HSE06 ΔSCF on r2SCAN+rVV10 geometries gives a Hf atom (bonded to 4 Cl, and to 2 O of the surface) of intact adsorbed HfCl4 on clean monoclinic HfO2(-111) slab (areal coverage of 0.76 per square nanometer) (remark: its lab check passed, but had no case like this; partly dissociated, with a bond stretched by over 18%; less sure for a transition metal in a compound) a core-level Hf 4f7/2 binding-energy shift (relative to the substrate's own line) of 0.81 eV.